First-principles data

HSE06 gives Ti4Au4AlIn3 (Imm2) an atomic volume of 18 Å^3/atom.
r²SCAN predicts that Ga$_\text{Al}$ (4-fold site) in Al$_2$PdLa$_2$ (C2/m) (1 in 12) (remark: doubtful: two programs disagree under PBEsol) has a c lattice constant of 10.38 angstrom.
PBEsol predicts that the (001) surface of CsC2N5 (C2/c) (9.0 Å film) has an ionization energy of 6.5 eV.
PBEsol gives Bi$_2$La$_3$Se (P$\bar{3}$m1) an electronic DOS in a window of about ±0.2 eV centered on the Fermi energy of 0.384 states/eV per atom, a G$_H$ of 31.62 GPa, a Young's modulus (Voigt–Reuss–Hill average) of 80.55 GPa, a single-crystal elastic constant C11 of 100.0 GPa, a single-crystal elastic constant C12 of 31.73 GPa and a single-crystal elastic constant C13 of 47.36 GPa.
HISS predicts that a thin (110)-oriented layer of Mo$_3$TaTi$_2$ (about 9 Å thick, with W for the outermost Ti) has a calculated band gap E$_g$ of 0.0 eV.
PBEsol predicts that Co$_\text{Pt}^{×}$ (next to 6 Co, 2 Pt and 4 Ta) in Pt$_2$Co$_4$TaTi (Pmm2) (32-atom cell, from the pure elements) has a formation energy of 0.6 eV.
PBEsol gives As substituting for Te (2-fold site) in Ga2Te3 (I41md) (1 in 18) (remark: doubtful: the moment doesn't fit the electron count, so bands are partly filled on this k-mesh) a total magnetization of the cell of 0.692 μB and a max. atomic spin moment m$_s$ of 0.265 μB.
WC predicts that F$_\text{S}$ in niobium monosulfide (P$\bar{3}$m1) (1 in 18) has an electronic DOS in a window of about ±0.4 eV centered on the Fermi energy of 0.610 states/eV per atom.
PBEsol predicts that Ge$_\text{Ag}^{×}$ (site 2 of 2) in Ag$_3$Pd$_{12}$Ge (P4/mmm) (32-atom cell) has an electronic DOS in a window of about ±0.4 eV centered on the Fermi energy of 0.827 states/eV per atom.
HSE06 gives CeCo₂Ge₂ (I4/mmm) a max. atomic spin moment m$_s$ of 0.923 μB.
PBEsol predicts that Cl$_\text{Te}$ in FeHf$_6$Te$_2$ (P31m) (1 in 6) has a ΔE$_{sub}$ of 1.4 eV.
PBEsol gives In$_\text{Bi}^{×}$ in BiInAg$_4$ (F$\bar{4}$3m) (24-atom cell, from the pure elements) (remark: doubtful) a formation energy of 0.1 eV.
PBEsol predicts that the (11-20) surface of K2PdNiH6 (P-3m1) (5.6 Å film) has an E$_{surf}$ of 0.3 J m⁻².
HSE06 gives PdLaGe$_2$Si (I4mm) an electronic DOS in a window of about ±0.2 eV centered on the Fermi energy of 0.214 states/eV per atom.
HSE06 gives a Ti$_2$ZrScP$_2$(100) slab (I4mm) (7.3 Å film) (remark: doubtful: it includes the strain energy of another functional's geometry) an E$_{surf}$ of 2.0 J m⁻².
PBEsol predicts that RhNb$_5$Ta$_4$ (P4/mmm) (remark: without LO-TO splitting) has a highest-frequency Γ mode without LO–TO splitting of 211 cm^-1.
PBEsol gives Al$_5$Ag$_3$ (Cm) a calculated band gap E$_g$ of 0.0 eV.
PBEsol predicts that an AlIn$_3$Pd$_4$(110) slab (P4/mmm) (4.4 Å film) has a calculated band gap E$_g$ of 0.0 eV.
r²SCAN gives TiNbMo6 (P4/mmm) a unit-cell edge length a of 4.477 angstrom and a c lattice constant of 6.332 angstrom.
PBEsol predicts that a vanadium dopant on an Au site in A15 AuTa$_3$ (12.5% V) has an electronic DOS in a window of about ±0.4 eV centered on the Fermi energy of 1.010 states/eV per atom.
r2SCAN+rVV10 predicts that a sheet of orthorhombic GeS (Pnma) (1 layer) has an E$_{form}$ of -0.2 eV/atom.
PBEsol+SOC gives V$_\text{Te}^{×}$ (next to 2 Hf and 1 Zr) in ZrHfSe$_3$Te (Pm) (24-atom cell) (remark: doubtful: the moment doesn't fit the electron count, so bands are partly filled on this k-mesh) a total magnetization of the cell of 1.376 μB, a max. atomic spin moment m$_s$ of 0.255 μB and a maximum absolute site-resolved orbital moment m$_{orb}$ of 0.028 μB.
r²SCAN predicts that I substituting for Se in a sheet of Ga2SeS (1 in 8) has a calculated maximum bandgap in the neighbourhood of the Fermi energy of 1.448 eV and a calculated occupied-unoccupied gap of 0.540 eV.
HSE06+D3(BJ) gives Te$_\text{I}$ (next to 1 Ca and 2 Cd) in CdCaI$_4$ (C2/m) (1 in 24) a calculated maximum bandgap in the neighbourhood of the Fermi energy of 1.660 eV, a calculated occupied-unoccupied gap of 1.234 eV, a total magnetization of the cell of 1 μB and a max. atomic spin moment m$_s$ of 0.539 μB.